First-principles data

| crystal | space group | functional | valence-band spin splitting Δv [meV] | k-linear spin-splitting coefficient of the valence band [eV Å] | conduction band spin-splitting energy [meV] | spin-splitting parameter α of the conduction band [eV Å] |
|---|---|---|---|---|---|---|
| SnYbI4 | P2/m, monoclinic | r2SCAN + spin-orbit coupling | 0.00 | 0.00 | 0.00 | 0.00 |
| C8H6N4O2 | P21/c, monoclinic | r2SCAN + spin-orbit coupling | 0.00 | 0.00 | 0.00 | 0.00 |
| Be2NaCs3Cl8 | P-3m1, trigonal | r2SCAN + spin-orbit coupling | 0.00 | 0.00 | 0.00 | 0.00 |
| Mg2LiRbCl6 | C2/c, monoclinic | r2SCAN + spin-orbit coupling | 0.00 | 0.00 | 0.00 | 0.00 |
| CH6F6N3P | R-3m | r2SCAN + spin-orbit coupling | 0.00 | 0.00 | 0.00 | 0.00 |
| Tl2RbSbO4 | Cm, monoclinic | r2SCAN + spin-orbit coupling | 4 | 0.10 | 7 | 0.16 |
| C12H9BrCl3NO | P-1, triclinic | r2SCAN + spin-orbit coupling | 0.00 | 0.00 | 0.00 | 0.00 |
| SnPbAg2Br6 | R-3, rhombohedral | r2SCAN + spin-orbit coupling | 0.00 | 0.00 | 0.00 | 0.00 |